| formula | symmetry | system | functional | remark | result |
|---|---|---|---|---|---|
| Ag1 Ir1 Ru6 | P4/mmm | - | hybrid DFT (HSE06) | - | density of states within about 0.4 eV of the Fermi level 0.869 states/eV per atom |
| Cu1 Ti3 | P4/mmm | neutral Ti vacancy (next to 12 Ti), supercell size: 32 atoms | r2SCAN+rVV10 | doubtful: the average over energy may be far from the value at the Fermi level itself, and can even change the other way | density of states within about 0.4 eV of the Fermi level 1.084 states/eV per atom |
| Ag1 Au1 Cu1 Pd1 | P4mm | Au-site Zn, site fraction 1/8 | rMS-RPBEl | - | density of states within about 0.4 eV of the Fermi level 0.347 states/eV per atom |
| 1T-HfTe2 | P-3m1 | - | DFT (r2SCAN) | - | density of states within about 0.4 eV of the Fermi level 0.192 states/eV per atom |
| Ru2Rh3CoAl6 | I4/mmm | neutral Ru-on-Rh antisite (site 2 of 2), 24-atom cell | hybrid DFT (HSE06) | - | density of states within about 0.4 eV of the Fermi level 0.211 states/eV per atom |
| Hf1 Mn1 Pd14 | P4/mmm | - | DFT-PBEsol | - | density of states within about 0.4 eV of the Fermi level 1.070 states/eV per atom; spin polarisation near the Fermi level -0.51 %; largest spin moment on one atom 3.915 μB |
| Hf3Zr3NiBi2 | P31m | neutral Hf vacancy, 27-atom cell | AM05 | - | density of states within about 0.4 eV of the Fermi level 0.844 states/eV per atom |
| purple gold (AuAl2) | - | Al-site Nb, site fraction 1/16 | DFT (r2SCAN) | - | density of states within about 0.4 eV of the Fermi level 0.295 states/eV per atom |
| Al2 Rh1 Ta1 | P4/mmm | Ta-site Hf, site fraction 1/8 | MS0 | - | density of states within about 0.4 eV of the Fermi level 0.305 states/eV per atom |
| CoIrRu16 | C2/m | - | DFT-PBEsol | - | density of states within about 0.4 eV of the Fermi level 1.057 states/eV per atom; energy of mixing from IrRu8 and CoRu8 in the I4/mmm structure 2.022 meV/atom |
| F3 Fe1 In1 | Pm-3m | Fe-site Rh, site fraction 1/7 | BEEF-vdW | doubtful | density of states within about 0.4 eV of the Fermi level 0.321 states/eV per atom; spin polarisation near the Fermi level -96.14 %; net spin moment of the cell 22.99 μB; largest spin moment on one atom 3.767 μB |
| Co1 Ir2 Mo1 | Cmcm | - | DFT-PBEsol | - | density of states within about 0.4 eV of the Fermi level 0.831 states/eV per atom |